DFT results

We ran DFT-PBEsol on the (010) facet of Ir-Co-Cu-Al compound IrCo₂Cu₂Al₅ [C2/m, no. 12] (4.0 Å film) and found that its density of states within about 0.2 eV of the Fermi energy is 0.581 states/eV per atom.